{"compound": "amorphous InGaZnO4 (cooled at 270 K/ps)", "system": "O atom (neighbours Zn at 1.98 Å (which has 4 O), Zn at 1.99 Å (5 O), In at 2.04 Å (4 O), Zn at 2.18 Å (4 O); 3.21 Å from the defect) at an O vacancy (charge +2; the missing O was bonded to 2 In and 1 Ga; nearest metals Ga at 1.9 Å, In at 2.4 Å, In at 2.6 Å, Ga at 3.5 Å and Ga at 3.5 Å), 1 eV broadening, energy scale calibrated to ZnO's measured peak", "method": "LAK with a full core hole on r2SCAN geometries", "remark": "such values missed their lab check; a learned potential made the glass", "O K-edge XANES peak energy (peak 5 of 5) [eV]": 544.4}
{"compound": "a-SiO2 functionalized with OH at 4.1 groups/nm²", "system": "C atom (in C8H26N4Zr; bonded to 3 H and N; one of 8 alike) of reacted Zr(NMe2)4 (turned into C8H26N4Zr (with H2 from the slab, on O)), adsorbate coverage of 0.69 per nm²", "method": "HSE06 ΔSCF on r2SCAN+rVV10 geometries", "remark": "its lab check passed, but had no case like this; one small patch, and a learned potential made the glass; the surface is metastable, as it has a lower form; other products may be lower", "BE(C 1s) relative to E_vac of the surface prior to adsorption (single-line experimental calibration) [eV]": 291.40}